ordered Zn₀.₅Hg₀.₅S (P3m1) by MACE-MPA-0 (machine-learned potential) => formation energy -0.44 eV per atom
ordered Sn₀.₆₂₅Si₀.₃₇₅ (Cm) by optB88-vdW => formation energy 0.18 eV per atom